When tungsten trisulfide (#113) is calculated with LDA, the atomic volume is 28.4 Å^3/atom.
When Mg3Zn2O5 (R-3m) is calculated with r2SCAN+rVV10, the atomic volume is 9.4 Å^3/atom.
When RuNi (#123) is calculated with PET-OMAD-S (machine-learned potential), the atomic volume is 11.9 Å^3/atom.
When Au₄V₂O₇ (#164) is calculated with PET-MAD-S 1.6 (machine-learned potential), the atomic volume is 13.4 Å^3/atom.
We ran MACE-MPA-0 (machine-learned potential) on SnSiO₄ (#173) ((0001) in-plane biaxial strain of -3%) and found that its atomic volume is 18.8 Å^3/atom.
We ran PBE+D3 on Zn2SeTe (R3m) and found that its atomic volume is 25.5 Å^3/atom.
We ran MACE-MPA-0 (machine-learned potential) on VMn₂Hf (#225) and found that its atomic volume is 13.7 Å^3/atom.
When WSTe (#187) (at a pressure of 3 GPa) is calculated with PET-MAD-S 1.6+D3(BJ) (machine-learned potential), the atomic volume is 20.2 Å^3/atom.